Ga5La2Pt3 [Ibam, #72] / r2SCAN / spectral width of the hyperbolic regime: 0.00 eV / average interband dielectric loss factor ε″ over the 800–2500 nm band: 42
AgAl3Sn2Y3 [P-62m, #189] / r2SCAN / spectral width of the hyperbolic regime: 0.00 eV / average interband dielectric loss factor ε″ over the 800–2500 nm band: 28
InLa3Zn2 [Cmmm, #65] / r2SCAN / spectral width of the hyperbolic regime: 0.00 eV / average interband dielectric loss factor ε″ over the 800–2500 nm band: 33
FePd6V [P4/mmm, #123] / r2SCAN / spectral width of the hyperbolic regime: 0.00 eV / average interband dielectric loss factor ε″ over the 800–2500 nm band: 58